Simulation summary

When CdInPS in R3m, #160 is calculated with HSE, the computed direct band gap is 1.58 eV. When La3InO6 in Cmc21, #36 is calculated with HSE, the computed direct band gap is 4.47 eV, the mass per unit volume is 6.37 g/cm³ and the formation energy ΔEcp relative to the most competing phases is 21 meV atom⁻¹. We ran HSE on Sb4BO6(BO3) in P21, #4 and found that its computed direct band gap is 4.84 eV, its bandgap calculated with spin–orbit coupling (SOC) is 4.66 eV, its mass per unit volume is 3.17 g/cm³ and its formation energy ΔEcp relative to the most competing phases is 27 meV atom⁻¹. When ZnGa2SnN4 in Pc is calculated with r2SCANh, the computed direct band gap is 2.04 eV, the bandgap calculated with spin–orbit coupling (SOC) is 2.04 eV, the mass per unit volume is 6.42 g/cm³ and the formation energy ΔEcp relative to the most competing phases is 4 meV atom⁻¹.